DFT results

We ran r2SCAN and r2SCAN+rVV10 on Sn2CaF6 (P-1) and found that its static dielectric constant ε0 is 12. When hole transport in Y2Te4O11 (C2/c) is calculated with HSE06 + spin-orbit coupling, the Seebeck coefficient at 300 K and a carrier concentration of 1e+18 cm⁻³ is 638 uV/K, the Seebeck coefficient at 300 K and a carrier concentration of 1e+19 cm⁻³ is 441 uV/K, the Seebeck coefficient at 300 K and a carrier concentration of 1e+20 cm⁻³ is 253 uV/K and the Seebeck coefficient at 300 K and a carrier concentration of 1e+21 cm⁻³ is 96 uV/K. When Ru4Si3 (Pnma) (for T = 300 K) is calculated with r2SCAN, the third-order force as a percentage of the second-order force for classical thermal displacements is 16, the 4ph percentage of the scattering rate of heat-carrying modes is 9 and the coherence contribution to lattice thermal conductivity in percent is 17. We ran r2SCAN+rVV10 on Cs3BAs2 (C2/c) (for T = 300 K) and found that its phonon frequency below which 50% of the heat is carried for a grain size of 100 nm is 24 cm-1 and its phonon frequency below which 90% of the heat is carried for a grain size of 100 nm is 64 cm-1. When hole transport in BiB4O9H3 (P-1) is calculated with HSE06 + spin-orbit coupling, the peak relaxation-time-normalized power factor at 300 K is 8.0 ×10¹⁰ W/(m K² s), the peak relaxation-time-normalized power factor at 600 K is 12 ×10¹⁰ W/(m K² s) and the peak relaxation-time-normalized power factor at 900 K is 14 ×10¹⁰ W/(m K² s). When Ni6YGe4 (P-6m2) is calculated with r2SCAN, the plasma frequency is 3.1 eV, the ⟨v_F²⟩^(1/2) is 0.29 ×10⁶ m/s, the sum of the spin-up and spin-down DOS at the Fermi energy is 0.61 per eV per atom, the λe-ph is 0.33, the transport EPC parameter is 0.33 and the energy below which phonons contribute 50% of the transport coupling constant λtr is 18 meV. We ran HSE06 + spin-orbit coupling on Ruddlesden-Popper Zr2Ba3S7 (I4/mmm) and found that its intrinsic charge-carrier density (ni, 600 K) is 6.1e+14 per cm³ and its intrinsic charge-carrier density (ni, 900 K) is 6.6e+16 per cm³. We ran r2SCAN on Fe(IO3)3 (iron(III) iodate) (P6_3) and found that its root-mean-square displacement of Fe along one axis at 298 K is 0.098 angstrom, its root-mean-square displacement of I along one axis at 298 K is 0.102 angstrom and its root-mean-square displacement of O along one axis at 298 K is 0.126 angstrom. We ran r2SCAN on CuZn2MnSe4 (I-42m) and found that its highest lattice vibrational frequency is 243 cm-1, its average phonon frequency ⟨ω⟩ is 149 cm-1, its Debye temperature from the first moment of the phonon density of states is 286 K, its widest gap in the phonon density of states is 13 cm-1, its vibrational energy at 0 K is 27.7 meV atom⁻¹ and its specific isochoric heat capacity cv at T = 298 K is 0.336 J/(g K). When In2GeS4 (Pnma) is calculated with r2SCAN, the energy above hull (E_hull) is 43 meV atom⁻¹, the cohesive energy of the solid is 3.52 eV/atom and the volumetric mass density is 4.50 g/cm^3. When Lu3Gd5O12 (I2_12_12_1) is calculated with r2SCAN and HSE06, the second-order elastic constant C44 is 70.2 GPa, the second-order elastic constant C55 is 70.6 GPa and the second-order elastic constant C66 is 71.5 GPa. We ran r2SCAN on Dy2SiO4Se (Pbcm) and found that its electronic part of the relative permittivity (εel) is 4.79, its ionic contribution to the dielectric constant is 14.0, its refractive index (RI) is 2.19, its n_max − n_min is 0.024, its below-gap reflectance is 0.139 and its clamped-ion polarisability is 14.9 Å³ per formula unit.